| Formula | Symmetry | Case | Theory | Remark | Result |
|---|---|---|---|---|---|
| cubic ZnS | - | Hf substituting for Zn | HSE06 | spin-orbit coupling matters here, and is left out; less sure for a partly filled d or f shell; the host's gap may be too narrow | (2+/+) level relative to the valence band maximum 2.14 eV; (2+/+) level's depth below the conduction band minimum 1.24 eV; (+/0) level relative to the valence band maximum 3.09 eV; donor ionization energy (+/0) 0.29 eV |
| C | Fd-3m | Au on C's site, charge -2, spin 1/2, about Cs symmetry, nucleus: C with 4 C at 1.52 to 1.55 Å, 5.35 Å from the atom with the most spin, mean of 2 alike | PBEsol on HSE06 geometries | - | isotropic ¹³C hyperfine coupling constant 28.5 MHz; anisotropic ¹³C HFC A_aniso (A∥ = A_iso + 2A_aniso) 1.92 MHz; spin density integrated over the atom's Voronoi cell 0.017 electrons |
| α-cristobalite SiO2(101) with 4.9 single silanols per nm² | - | band of the Si-O stretch of OH bonded to Hf and Si (one mode per cell) at the reacting site after the step O-HfI3* + H2S → O-HfI2(SH)* + HI (earlier: HfI4 binds at O-H and loses I as HI), 1.6 nm² cell | rev-vdW-DF2 | the product may have lower forms | average bond length for the stretching mode 1.693 Å |
| hexagonal La2O3 | P-3m1 | Ge on La's site, net spin 0 μB at charge +1 and 1 μB at charge 0 | HSE06 | one charge is never the lowest (negative U) | mass-weighted displacement ΔQ between charge states +1 and 0 3.86 amu^½ Å; ΔR_max between charge states +1 and 0 0.24 Å |
| formation of CH2CH2OH* and H* from CH3CH2OH* on the Mo(110) slab with Cp preadsorbed at a surface density of 2.3 nm⁻² | - | slab cell with a surface area of 1.75 nm² | r²SCAN+rVV10//rev-vdW-DF2 | the same calculation in rev-vdW-DF2 missed its lab check on clean surfaces' barriers | E_a from the adsorbed reactant 0.86 eV; activation energy of the reverse reaction from the separately adsorbed products 1.36 eV |
| a-InGaZnO4 at a low density of 5.24 g/cm³ | - | mean spectrum of 8 random O atoms, pristine structure from quench run 5, 1 eV line broadening, absolute energy scale set by the measured peak of ZnO | r²SCAN with half a core hole | such values missed their lab check; a learned potential made the glass | O K-edge absorption onset at a cross section of 0.25 Mb 531.85 eV; centroid energy of the O K-edge absorption spectrum between 528 and 548 eV 538.87 eV; O K-edge absorption peak energy (single peak) 534.6 eV |
| bare C54-TiSi2(001) | - | surface Ti atom (bonded to 8 Si, and to C of the adsorbate; 0.1 Å below the adsorbate-free surface's top heavy atom; one of 2 alike) beside reacted CF2 (split into CF (on Si and Ti) and F (on Ti)), coverage 0.64 per nm² | r²SCAN ΔSCF on r²SCAN+rVV10 geometries | its lab check passed, but had no case like this; the thin slab distorts; the surface is metastable, as it has a lower form; its calibration, in a metal, may not carry over; other products may be lower | binding energy of the Ti 2p3/2 photoemission line (zero at the Fermi level, calibrated using one measured line) 453.78 eV |
| crystalline BAs (F-43m) containing 6.25 S_As impurities per hundred As sites (2.3×10²¹ cm⁻³) | - | r2SCAN cell size and shape kept as before doping, periodically spaced neutral dopants, local point group -43m | r²SCAN | not checked against measurements | average distance from S to its nearest neighbors 2.038 Å; S displacement from the substitutional site 0.00 Å; average bond length of the replaced host atom before doping 2.072 Å |
| HfZrO4 | Pc, no. 7 | pair made of C substituting for O and Sr substituting for Hf, polar orthorhombic phase, Hf and Zr in alternate (001) planes, charge -2, on the O site with 2 Hf at 2.12 to 2.24 Å and 2 Zr at 2.15 to 2.26 Å, atom: C with 1 O at 1.56 Å, 2 Zr at 2.10 to 2.32 Å, 1 Hf at 2.11 Å and 1 Sr at 2.54 Å, part of the defect | PBEsol ΔSCF on r²SCAN geometries | such values missed their lab check | C 1s core-level binding energy shift relative to substitutional C on the O site in charge state -2 2.15 eV |
| AlN | - | pair made of Ge substituting for Al and H at an interstitial site, spin-1/2 center with charge +1, near-Cs symmetry | PBEsol on HSE06 geometries | this charge is never the stable one | total spin-up minus spin-down population of the Al atoms 0.10 electrons; total spin-up minus spin-down population of the Ge atoms 0.00 electrons; total spin-up minus spin-down population of the H atoms 0.49 electrons; total spin-up minus spin-down population of the N atoms 0.41 electrons |
| reaction Ni(Me-amd)2(g) + 15 O3(g) → Ni(s) + 4 CO2(g) + 4 HCN(g) + 15 O2(g) + 7 H2O(g) | - | Me-amd: N,N'-dimethylacetamidinate | RPBE//rev-vdW-DF2 | this method missed its lab check, putting depositions too far uphill | ΔE_elec of reaction -48.83 eV; Gibbs free energy of reaction at 200 °C and 1 bar partial pressure of each gas -58.85 eV; Gibbs free energy of reaction at 300 °C and 1 bar partial pressure of each gas -60.90 eV; Gibbs free energy of reaction at 400 °C and 1 bar partial pressure of each gas -62.91 eV |
| the gas-phase oxidative addition Pt(PF3)3 + HI → PtHI(PF3)3 | - | - | PBE0-D3(BJ)//ωB97X-D3(BJ) | the same calculation in ωB97M-V missed its lab check on transition metals' reaction enthalpies; the path may end in a higher isomer of the product | heat of reaction ΔH at 298 K -77.1 kJ/mol |
| metathesis reaction AlHCl2 + SiH4 → AlH2Cl + SiH3Cl in the gas phase | - | - | ωB97X-D3(BJ) | - | interatomic distance R(Al-H) of the newly created bond in the first product 1.57 Å; Mayer bond order of the new Al-H bond in the first product 0.95; Hirshfeld charge of Al in the first product 0.52 e; r_Si–Cl (new bond in product 2) 2.05 Å; Mayer bond index for the Si-Cl bond formed in the second product 1.13; Hirshfeld charge of the silicon atom in the second product 0.34 e |
| Si(111):H with a single H on every topmost Si atom | - | B atom (bonded to 4 H, and to Si of the surface) of intact adsorbed BH3, coverage 0.87 × 10¹⁴ cm⁻² | r²SCAN ΔSCF on r²SCAN+rVV10 geometries | its lab check passed, but had no case like this | B 1s core-level binding energy (CLBE, from the surface's pre-adsorption vacuum level, aligned to one measured peak) 192.94 eV |
| normal As-As bond with 2 extra H atoms near the Al2O3/GaAs(001) interface with As termination | - | 1.0 Å into the GaAs from its upper (001) interface with Al2O3, arsenic-terminated (interface 1) | HSE06 | one site in one model; one charge is only metastable; this method missed its lab check | (+1/0) charge transition level above the VBM of GaAs -0.41 eV |
| α-Al2O3 | - | Ta at an interstitial site, overall spin moment 2 μB when the defect charge is -1, 1 μB when it is -2, metastable arrangement when it is -2 | DD-r²SCAN | one charge is never the lowest (negative U); the spin is unsure; such values missed their lab check | vertical emission energy for radiative capture of an electron by the defect in charge state -1 0.70 eV; Franck-Condon photoionization energy for electron release from charge -2 3.03 eV; vertical emission energy for radiative hole capture at charge state -2 7.12 eV; vertical photoionisation energy for hole release from charge state -1 9.45 eV |
| gaseous IrF3Cl | - | name: chlorotrifluoroiridium | G0W0@ωB97X-D3(BJ)//ωB97X-D3(BJ) | not checked against measurements | binding energy of occupied level 19, counted from the highest, with levels of like energy grouped 17.8 eV; binding energy of occupied level 20, counted from the highest, with levels of like energy grouped 18.5 eV; binding energy of occupied level 21, counted from the highest, with levels of like energy grouped 18.6 eV; binding energy of occupied level 22, counted from the highest, with levels of like energy grouped 19.1 eV; binding energy of occupied level 23, counted from the highest, with levels of like energy grouped 26.4 eV; binding energy of occupied level 24, counted from the highest, with levels of like energy grouped 36.4 eV |
| amorphous W39Si23N38 with one W atom replaced by Pt | - | site average | r²SCAN | a learned potential made the glass | net Bader charge of Pt -0.74 e; volume of the Bader basin of Pt 19.7 Å³; Pt magmom 0 μ_B; shortest Pt–X distance (X = any atom) 2.17 Å |
| gas-phase dissociative electron attachment e⁻ + ScEt2(NH2) → ScEt(NH2)⁻ + C2H5 | - | - | B2GP-PLYP-D3(BJ)//ωB97X-D3(BJ) | not checked against measurements | minimum energy thermochemically required for the reaction at 0 K 2.13 eV |
| bulk crystalline MgF2 | P42/mnm | etch reaction MgF2(s) + 2 CH3CN(g) → MgF2(CH3CN)2(g) | rev-vdW-DF2//r²SCAN+rVV10 | only r2SCAN+rVV10 has a lab check's verdict | overall energy of reaction per atom etched 2.16 eV |
| reaction Ru(acac)2(CO)2* + O* → Ru(acac)(CO)2* + CH3C(O)2CHC(CH3)O* on Ru(0001) | - | acac: acetylacetonate | harmonic transition-state theory on rev-vdW-DF2 | this method missed its lab check on barriers; a ligand is bound by another atom than usual; only an estimate, as no saddle converged | lg(k_rev/s⁻¹) at 300 °C, site-normalised, unit coverages 1.5 |
| hydroxylated β-Ga2O3 substrate, (010) face, OH site density 5.8 nm^-2 (terminal) and 5.8 nm^-2 (bridging) | - | reaction O-H* + GaI3 → O-GaI2* + HI (first ligand exchange), in-plane supercell area 1.37 nm² | transition-state theory on RPBE//r²SCAN+rVV10 | r2SCAN+rVV10 missed its lab check on barriers; a lower path may exist | log10(rate/s⁻¹) per free site from the gas at 1 Torr, 300 °C -16.6; log10(rate/s⁻¹) per free site from the gas at 1 Torr, 400 °C -14.1 |
| GaAs | - | pair made of antisite Ga on the As sublattice and Te substituting for As, charge 0, spin 1/2, about Cs symmetry, nucleus: As with 4 Ga at 2.45 to 2.46 Å, 4.1 Å from the atom with the most spin, mean of 2 alike | r²SCAN on HSE06 geometries | the isotropic part lacks core polarization; in a test radical the isotropic part was over 25% off the all-electron value | Fermi contact hyperfine constant of ⁷⁵As 30.4 MHz; axial component T of the As-75 hyperfine tensor (A∥ = a_iso + 2T) 14.2 MHz |
| monoclinic ZrO2 | P2_1/c, no. 14 | pair made of La substituting for Zr and H at an interstitial site, charge -1, spin 1/2, about C1 symmetry, nucleus: Zr with 7 O at 2.04 to 2.26 Å, 3.34 Å from the atom with the most spin | DD-PBE0 on HSE06 geometries | hardly checked against measurements for such a metal; this charge is never the stable one; much of the isotropic part may be the PAW potential's error; the isotropic part is numerically unsure by about 3 MHz; the orbital term is left out, and may be large; the isotropic part lacks core polarization | ⁹¹Zr isotropic hyperfine coupling constant 10.4 MHz |